{"formula": "Pd2OCl2", "sg": "I41/amd", "xc": "r2SCAN meta-GGA", "static εr": 7.5}
{"formula": "Mn2(PO4)F", "sg": "C2/c", "xc": "r2SCAN+U and HSE06", "static εr": 14.7}
{"formula": "Y11Nb3O24", "sg": "P1", "xc": "r2SCAN meta-GGA", "static εr": 23.4}
{"formula": "Mg2ScPN4", "sg": "Pmn21, #31", "xc": "r2SCAN meta-GGA", "static εr": 10.3}
{"formula": "Sb2F7", "sg": "P21/m, #11", "xc": "r2SCAN and r2SCAN+rVV10", "static εr": 21.4}
{"formula": "SrLaAgTe2Se", "sg": "Cmcm, #63", "xc": "r2SCAN and r2SCAN+rVV10", "static εr": 15.4}
{"formula": "HgCdS2", "sg": "I-42d", "xc": "r2SCAN and r2SCAN+rVV10", "static εr": 14.3}
{"formula": "ordered Mg0.8Hg0.2S", "sg": "R3m, #160", "xc": "r2SCAN meta-GGA", "static εr": 8.2}
{"formula": "Zn4In2O7", "sg": "P63/mmc", "xc": "r2SCAN meta-GGA", "static εr": 13.3}
{"formula": "β-NaFeO2-type MgSnN2", "xc": "r2SCAN meta-GGA", "static εr": 9.6}
{"formula": "ZnGa2Te2S2", "sg": "P1, #1", "xc": "r2SCAN and r2SCAN+rVV10", "static εr": 10.5}
{"formula": "V(PO4)F", "sg": "P-1", "xc": "r2SCAN+U and HSE06", "static εr": 14.4}
{"formula": "Tm2S3", "sg": "R-3c", "xc": "r2SCAN meta-GGA", "static εr": 14.8}
{"formula": "zincblende GaN", "xc": "r2SCAN meta-GGA", "static εr": 9.9, "observed": "static permittivity 9.4 (zincblende, 300 K)"}
{"formula": "Sr(H2PO2)2", "sg": "C2/c, #15", "xc": "r2SCAN and r2SCAN+rVV10", "static εr": 4.9}
{"formula": "AuVS2", "sg": "P63/mmc, #194", "xc": "r2SCAN+U and HSE06", "static εr": 12.0}